AuAgF$_{6}$ (R$\bar{3}$, #148) by DFT-PBEsol (remark: doubtful: two programs disagree under PBEsol) -> mean electron effective mass 1.06 electron masses